gas-phase dissociative electron attachment e⁻ + HfCl(NMe2) → Hf(NMe2) + Cl⁻ by B2GP-PLYP-D3(BJ)//ωB97X-D3(BJ) (remark: not checked against measurements; the spin-orbit correction may lower a closed shell slightly too much) → thermodynamic threshold energy at 0 K 1.78 eV
all-amorphous Al2O3-on-SiO2 stack, O atom (bonded to 2 Al at 1.74 to 1.75 Å with an angle of 107°; 3.7 Å from the defect's centre; 5.4 Å into the amorphous Al2O3 from the interface) at interstitial H (charge -1; 5.4 Å into the amorphous Al2O3 from the interface) in a stack by r2SCAN ΔSCF on HSE06 geometries (remark: atoms' shifts narrowly missed their lab check; one small model of the interface; includes a wider rearrangement of the stack; atoms move off their sites) → EB(O 1s, with defect) − EB(O 1s, same atom without defect) -0.25 eV
the gas-phase protolysis NbCl5 + HI → NbCl4I + HCl by transition-state theory with Eckart tunneling on CCSD(T)//ωB97X-D3(BJ) (remark: the same calculation in ωB97M-V missed its lab check on rates; its basis overbinds saddles with such heavy atoms, so the barrier is probably too low) → log10 k at 100 °C (high-pressure limit, k in cm³ molecule⁻¹ s⁻¹) -16.8, log10 k at 200 °C (high-pressure limit, k in cm³ molecule⁻¹ s⁻¹) -16.0, log10 k at 300 °C (high-pressure limit, k in cm³ molecule⁻¹ s⁻¹) -15.5, log10 k at 400 °C (high-pressure limit, k in cm³ molecule⁻¹ s⁻¹) -15.0
gaseous V(NMe2)2⁻, anion of: bis(dimethylamido)vanadium by ωB97M-V//ωB97X-D3(BJ) (remark: a ground state's spin is unsure) → spin multiplicity of the ground state 5
monoclinic HfO2 [P21/c], Hf-site Ni, charge -2, spin 1, about C1 symmetry, nucleus: Ni with 4 O at 1.97 to 2.20 Å, part of the defect and with the most spin by PBEsol on HSE06 geometries (remark: transition-metal guests' couplings missed their lab check; much of the isotropic part may be the PAW potential's error; the orbital term is left out, and may be large) → Fermi contact term for ⁶¹Ni 57.9 MHz
gas-phase dissociative ionization e⁻ + MoCl2(OEt) → MoCl(OEt)⁺ + Cl + 2 e⁻ by B2GP-PLYP-D3(BJ)//ωB97X-D3(BJ) (remark: not checked against measurements) → thermodynamic threshold energy at 0 K 11.44 eV
freestanding ZrO2 membrane with (110) faces and 6 cation layers, derived from the tetragonal P42/nmc polymorph, hkl in the 3.6 × 3.6 × 5.2 Å cell setting, O → 2 Cl substitution at a coverage of 1 per 26 Å² on each surface by HSE06 on r2SCAN+rVV10 geometries (remark: this method missed its lab check; it may have no barrier to the lower form; only metastable; the k-mesh can miss a band edge) → ionisation energy I from bulk Ev at the face with higher E_vac 9.76 eV, ionisation energy I from bulk Ev at the face with lower E_vac 9.74 eV
dissociation of adsorbed SiIOH into SiOH* and I* on Si-terminated t-WSi2(112) (tetragonal) by harmonic transition-state theory on rev-vdW-DF2 (remark: this method missed its lab check on barriers) → log10 kf(200 °C) in s⁻¹ 11.6, log10 kf(300 °C) in s⁻¹ 11.7, log10 kf(400 °C) in s⁻¹ 11.8